r2SCAN+rVV10 run on Rb6AlAs3 (P21/m) finished: theoretical energy gap = 0.67 eV
r2SCAN run on PbCePa2O8 (I-4m2) finished: theoretical energy gap = 0.43 eV
HSE06 run on rhombohedral K8H3Cl4F (R-3m) finished: theoretical energy gap = 5.23 eV
HSE06 run on tetragonal GaP (P4_2/mnm) finished: theoretical energy gap = 1.86 eV; vs lab value: GaP (F-43m): band gap = 2.26 eV (approximate)
HSE06 run on cubic CaPt3O4 (Pm-3n) finished: theoretical energy gap = 0.00 eV
r2SCAN run on trigonal Sc3AgAu2 (P-3m1) finished: theoretical energy gap = 0.00 eV
HSE06 run on tetragonal MgAu2 (I4/mmm) finished: theoretical energy gap = 0.00 eV
HSE06 run on Sc4Ge2C (I4/mmm) finished: theoretical energy gap = 0.00 eV
HSE06 run on trigonal Rb3YPu2O9 (P3m1) finished: theoretical energy gap = 2.46 eV
r2SCAN+rVV10 run on RbAcMgSe3 (P21/m) finished: theoretical energy gap = 3.06 eV
HSE06 run on tetragonal K2MgCoF6 (P4/mmm) finished: theoretical energy gap = 5.11 eV
HSE06 run on monoclinic AgN2HO6 (C2/c) finished: theoretical energy gap = 4.53 eV
HSE06 run on tetragonal Rb2PtNpO6 (I4/mmm) finished: theoretical energy gap = 0.35 eV
HSE06 run on tetragonal Cs2BaPa2O7 (I4/mmm) finished: theoretical energy gap = 4.89 eV
r2SCAN run on tetragonal RbAg2AsO4 (I-42m) finished: theoretical energy gap = 0.91 eV
HSE06 run on orthorhombic PbIBr (Pnma) finished: theoretical energy gap = 3.26 eV
HSE06 run on monoclinic CaYAuSe3 (P2_1/m) finished: theoretical energy gap = 0.46 eV
HSE06 run on Mg2VWO6 (P21/c) finished: theoretical energy gap = 1.23 eV
r2SCAN run on hexagonal Ni3Cu3Zn2B (P-62m) finished: theoretical energy gap = 0.00 eV
HSE06 run on Tl3TmY2Te6 (C2/m) (remark: 4f levels left out) finished: theoretical energy gap = 0.99 eV
HSE06 run on orthorhombic MnSn3Se4 (Cmmm) finished: theoretical energy gap = 0.00 eV
HSE06 run on trigonal Ac3PaP2N8 (P-3m1) finished: theoretical energy gap = 3.03 eV
r2SCAN run on monoclinic MnPdSb4 (P2/m) finished: theoretical energy gap = 0.00 eV
HSE06 run on monoclinic Ba3PdO (C2/c) finished: theoretical energy gap = 0.00 eV
r2SCAN run on trigonal RhIrPt (P3m1) finished: theoretical energy gap = 0.00 eV
HSE06 run on triclinic C3H14F5N (P-1) finished: theoretical energy gap = 9.76 eV
HSE06 run on orthorhombic La2OSe2 (Ibam) finished: theoretical energy gap = 1.51 eV
HSE06 run on Ba3Ru2TaO9 (P63/mmc) finished: theoretical energy gap = 1.07 eV
r2SCAN+rVV10 run on monoclinic KRuH2Br8 (C2/m) finished: theoretical energy gap = 0.21 eV
HSE06 run on CrSnAsO6 (P42nm) finished: theoretical energy gap = 3.59 eV
r2SCAN+rVV10 run on tetragonal CePaSe4 (P4/mmm) finished: theoretical energy gap = 0.00 eV
HSE06 run on orthorhombic RbZnVF6 (Imma) finished: theoretical energy gap = 3.69 eV